Cd2Sn2PAs3 (C2), Zn substituting for Cd, 1 in 8
functional: DFT-r2SCAN
lattice parameter along the a axis: 13.31 Å
b lattice parameter: 6.068 Å
unit cell dimension c: 6.040 Å
average distance from the dopant site to its 4 nearest neighbors: 2.491 Å
per-atom volume change ΔV/V_0: -1.395 %

CdAl4Sb4S (R3m)
functional: SevenNet-0 (machine-learned potential)
wavenumber of the lowest-lying optical phonon at the Brillouin zone centre (negative if imaginary): 29.52 cm^-1

Co3Ni2Cu3 (R3m)
functional: DFT-PBEsol
heat of formation: 0.06 eV per atom

CoNi2Ga6 (P-3m1), neutral He interstitial, 36-atom cell
functional: DFT-r2SCAN
remark: doubtful: the cell's symmetry or starting geometry may have kept it from a lower structure
largest displacement magnitude among host-lattice atoms: 2.041 Å

Sc2In4Te5S3 (Pm)
functional: r2SCAN+D3(BJ)
heat of formation: -0.88 eV per atom

CuAlSeTe (I212121), Sb-for-Se substitution, substitution level 1/8
functional: vdW-DF3-opt2
remark: doubtful: it includes the strain energy of another functional's geometry
substitution energy E_sub: 1.69 eV

ordered PbS0.75Se0.25 (Pmm2), neutral Se-on-S antisite defect (site 1 of 2), 32-atom supercell
functional: vdW-DF-cx
theoretical widest band gap in the vicinity of the Fermi level: 0.391 eV
theoretical HOMO-LUMO energy gap ΔE_HL: 0.391 eV

wurtzite gallium phosphide (P63mc), Ni-for-Ga substitution, substitution level 1/18
functional: r2SCAN+rVV10
remark: doubtful: the moment doesn't fit the electron count, so bands are partly filled on this k-mesh
net μ_spin per cell: 2.249 μB
largest atomic spin magnetic moment: 1.103 μB

Ga6PAs5(0 1 0) surface (Cm), 17.9 Å slab
functional: PBEsol+D3(BJ)
EA: 4.12 eV

LaAuInGa2 (Imm2), (100) surface, 4.3 Å film
functional: DFT-PBEsol
surface energy: 0.99 J/m²

zirconium nitride chloride, C-for-N substitution in a sheet, substitution level 1/8
functional: DFT-HSE06
workfunction: 7.04 eV

La5Rh2Bi (Fmmm), Pb-for-Bi substitution, substitution level 1/4
functional: WC
remark: doubtful: it includes the strain energy of another functional's geometry
substitution energy E_sub: 0.63 eV